Simulation summary

4H-SiC, (O(C) + C(Si)) complex, 4H, q = +1, Cs symmetry by RPBE at r2SCAN's lattice -> average distance between the defect C atom and 3 neighboring C atoms 1.564 angstrom, ⟨d(O–Si)⟩ over 3 Si neighbors of the defect O 1.845 angstrom